DFT results

According to a mean-field microkinetic model on RPBE//rev-vdW-DF2 (worse than guessing on published processes), Mo deposition on an Mo(110) substrate by thermal ALD with sequential exposures to Mo(CH2CHCHCH2)3 and then (CH3)3CNH2 (doses: 10 Pa for 2 s then 100 Pa for 10 s, with 5 s purges) (remark: this model missed its lab check; the precursor already loosens a ligand as it lands; the model has no sink for the precursor's carbon, so any that stays limits growth; no growth of Mo, with solid C favoured; that may be false, as this functional puts deposition too far uphill) has a net growth per cycle (GPC) of Mo at 200 °C of 0.00 atoms/nm², a net growth per cycle (GPC) of Mo at 300 °C of 0.00 atoms/nm² and a net growth per cycle (GPC) of Mo at 400 °C of 0.00 atoms/nm².